1. Zr (zirconium) (space group P6_3/mmc, no. 194), diffusion of interstitial Ru: r²SCAN (remark: this method missed its lab check) energy of the highest saddle above the substitutional guest 0.81 eV
2. CH2C(a) → CHC(a) + H(a) on the Mo(321) facet: r²SCAN+rVV10//rev-vdW-DF2 (remark: not checked against measurements) reaction energy (each species adsorbed separately) -0.80 eV
3. Si(001) 2x1 (rest of the surface covered with Cl), reaction SnH4(g) → SnH3* + H* (dissociative adsorption) at the two atoms of one dimer (bare Si and bare Si), 2.36 nm² supercell: r²SCAN+rVV10 (remark: its k-points omit Γ, so the gap may be too wide) highest occupied level of the slab (before the step, relative to vacuum) -6.06 eV, lowest unoccupied level of the slab (before the step, relative to vacuum) -4.90 eV
4. hydroxylated β-Ga2O3(010) (5.8 terminal and 5.8 bridging OH/nm²) after adsorption of 4.4 HF/nm², 1.37 nm² surface cell: RPBE//r²SCAN+rVV10 shift of the vacuum level from the unmodified surface (against the potential deep in the slab) 0.09 eV
5. the gas-phase dissociative electron attachment e⁻ + SiH2(nBu) → SiH(nBu) + H⁻: CCSD(T)//ωB97X-D3(BJ) (remark: not checked against measurements) thermochemical threshold energy at 0 K 2.13 eV
6. perovskite PbTiO3, stress-free, space group P4mm, pseudocubic axes a ≤ b ≤ c, single domain at 0 K and fixed strain: GGA-PBEsol (remark: the same calculation in r2SCAN+rVV10 missed its lab check; functionals give different forms of the perovskite cell; the cell is polar, so this may be a frozen ferroelectric's response) permittivity between fields of ±1 MV/cm (along b) 81.0, polarization induced by 1 MV/cm (along b) 7.08 μC/cm², energy density stored at 1 MV/cm (along b) 3.52 J/cm³
7. aqueous [Fe(C4H5O4)(OH)(H2O)4]⁺, octahedral, sextet, ligand bound by 1 carboxyl O, protonated at carboxyl O; ligand, in any protonation state: succinate: B3LYP-D4/C-PCM with no outer waters O-H bond length of the most positive H 0.972 Å, zero-point energy 544.6 kJ/mol, coordination number of Fe 6
8. hydroxylated m-HfO2(-111), OH_t = 2.3 nm⁻² and OH_br = 2.3 nm⁻² (t = terminal, br = bridging), reaction O-H* + SiH3(NSi2H6) → O-SiH3* + disilazane (first ligand exchange), 1.31 nm² surface cell: rev-vdW-DF2//r²SCAN+rVV10 (remark: not checked against measurements; a more strongly bound state lies off this path) adsorption energy before reaction (negative if bound) -0.80 eV
9. Ti(N(CH3)2)4 adsorbed on Si-terminated TiSi(210) (axes b < c < a): detailed balance with unit sticking on rev-vdW-DF2 (remark: this method missed its lab check on binding energies; some starts fell apart, so it may be short-lived) log10 of the desorption rate constant in s⁻¹ (200 °C) 3.0, log10 of the desorption rate constant in s⁻¹ (300 °C) 6.3, log10 of the desorption rate constant in s⁻¹ (400 °C) 8.5
10. polar orthorhombic (Pca21) HfO2 with Al on 3.12% of the cation sites and F on 1.56% of the anion sites, stress-free, one quasi-random Hf31AlO63F cell, uniform polarization reversal with oxygen crossing the cation planes, through Pbcm: r²SCAN (remark: not checked against measurements) switching barrier 173.8 meV per formula unit, energy of the reversed state relative to the start, with the dopants left in place 0.0 meV per formula unit, spontaneous polarization (half the charge switched along c) 71.3 μC/cm²
11. the gas-phase ion-pair formation e⁻ + AlMe3(AsH3) → AlMe2(AsH3)⁺ + CH3⁻ + e⁻: CCSD(T)//ωB97X-D3(BJ) (remark: not checked against measurements) thermochemical threshold energy at 0 K 8.79 eV
12. Al self-interstitial diffusion along the Σ3 (111)[1-10] symmetric tilt GB in CsCl-type NiAl: r²SCAN (remark: not checked against measurements; the defect's lowest form includes an antisite, and might come apart) migration barrier (along [1-10]) 1.48 eV, migration barrier (along [11-2]) 1.48 eV, migration barrier in the easiest direction minus the bulk's 1.11 eV, migration barrier in the easiest direction minus the bulk's, plus the segregation energy -3.11 eV
13. tantalum segregated at the Mo(110)∥Si-terminated 3C-SiC(111) coincidence interface, Γ = 1/0.84 atoms/nm², 6:5 interface supercell, twisted by 19.5°, SiC lattice strained 2.3% and 0.2%: r²SCAN (remark: not checked against measurements; an idealized interface, with no sites tried inside the SiC; includes a transfer of charge that parted faces wouldn't have) free-surface segregation energy from a substitutional site in bulk Mo (negative if bound) (solute on the SiC fracture surface) 2.77 eV
14. perovskite-type SrTiO3, (111)-oriented film, in-plane lattice parameters fixed to those of SrNbO3, space group Cc (No. 9): r²SCAN+rVV10 (remark: not checked against measurements) share of O in the valence band edge 0.98, share of Ti in the conduction band edge 0.88, share of O in the conduction band edge 0.09
15. the gas-phase reaction RuF6 + NH3 → RuF5(NH2) + HF: PBE0-D3(BJ) (remark: not checked against measurements; the functionals disagree widely; the reactants first form a complex; the barrier from the reactants' complex may be much higher) activation enthalpy at 298 K (one step, from separated reactants) -18.0 kJ/mol, activation entropy at 298 K and 1 bar (one step, from separated reactants) -117 J/(mol K)
16. short-circuited Rh(001)/KNbO3(001)/Rh(001) capacitor with a tetragonal P4mm film, 17 cation planes thick, ending in KO, fcc Rh strained to fit the film, abrupt single-domain model: r²SCAN+rVV10 (remark: not checked against measurements; a band edge is near the Fermi level in r2SCAN+rVV10, so carriers may spill into the film) out-of-plane polarization in the film's middle as a share of the bulk's 84 %